DFT results

compound & space group & method & energy of formation [eV/atom] \\
\hline
Ti3Zn2In & P4/mmm & r2SCAN+SOC & -0.23 \\
monoclinic KAgZnS2 & P2/c, #13 & DFT (LDA) & -0.80 \\